With r2SCAN+rVV10, we obtain for amorphous Si0.37B0.24Al0.22La0.17O1.69 (remark: a learned potential made the glass) a density (d) of 3.247 g cm⁻³, a Young's modulus of 67.4 GPa, a mean cationic coordination number ⟨CN⟩ of 4.39, a bond length averaged over all bonds of 1.878 Å and an E_form of -3.08 eV/atom.
Calculations on amorphous Hf70Al24Ti6 oxide with r2SCAN with HSE06's shift (remark: a learned potential made the glass) yield a computed optical gap E_opt from Tauc extrapolation of 4.69 eV and a refractive index at a wavelength of 633 nm of 2.033.